Simulation summary

compound; symmetry; method; mass density [g/cm^3]; signed distance to the hull of all other phases (positive above) [meV per atom]; E_coh per atom [eV atom⁻¹]
HgMo7Si14N28; P-6; r2SCAN; 3.96; 13; 5.84